DFT results

With r2SCAN meta-GGA, we obtain for ThCr2Si2-type SmCo2P2 a bulk modulus K of 142 GPa.
Calculations on tetragonal Nb3Ru4Zn (P4/mmm) with r2SCAN meta-GGA yield a Drude plasma energy ħΩ_p of 3.40 eV, an RMS Fermi velocity of 4.05 ×10⁵ m/s and a figure of merit ρ0λ of 18.9 ×10⁻¹⁶ Ω m².
Calculations on tetragonal PbScO2F (P4mm) with r2SCAN shifted to the HSE06 gap yield a n∞ of 2.10, a high-frequency dielectric constant ε∞ of 4.43, a refractive index at 589 nm of 2.17, a birefringence Δn at long wavelengths of 0.133, a birefringence (λ = 589 nm) of 0.137 and an Abbe number of 23.
Calculations on orthorhombic Ca7Tl3N2 (Cmmm) with r2SCAN meta-GGA yield a first-neighbor distance r(Ca–N) of 2.32 Å, a closest Tl–Tl contact distance of 3.27 Å and a first-neighbor distance r(Ca–Tl) of 3.41 Å.
Calculations on rhombohedral HgGa2Se2 (R-3m) with r2SCAN+rVV10 yield a bulk modulus K of 27 GPa.
Calculations on Ba2Cd2P3 (C2/m) with r2SCAN with spin–orbit coupling yield a valence-band spin-splitting energy of 0.00 meV, a linear-in-k valence-band spin-splitting parameter of 0.00 eV Å, a conduction-electron spin splitting of 0.00 meV and a spin-splitting coefficient αCB of 0.00 eV Å.
With r2SCAN meta-GGA, we obtain for monoclinic La3Ir4Zn7 (C2/m) a cell volume per atom of 18.8 Å3/atom.
Calculations on AgS2Cl (C2/m) with r2SCAN+rVV10 yield an electron effective mass m* of 0.37 m_0.
Calculations on monoclinic RbY5Se8 (C2/m) with r2SCAN+rVV10 yield a m*h,b of 1.0 m_0, a hole mass 10° off [10−1] of 1.1 m_0 and a hole mass 31° off [101] of 1.9 m_0.
Calculations on monoclinic La3CF5 (C2/c) with r2SCAN meta-GGA yield an effective mass mn* for electrons 4° away from the c axis of 1.6 m_0, a me* at 4° from the (100) plane normal of 8.8 m_0 and an electron effective mass me* along the b direction of 11 m_0.
With r2SCAN meta-GGA, we obtain for monoclinic LaHfF7 (P21) a first-neighbor distance r(Hf–F) of 2.00 Å and a first-neighbor distance r(La–F) of 2.32 Å.
Calculations on AcSc(BO3)2 (R-3) with r2SCAN meta-GGA yield an in-plane (ab) electron effective mass of 2.7 m_0 and an electron effective mass along c of 3.4 m_0.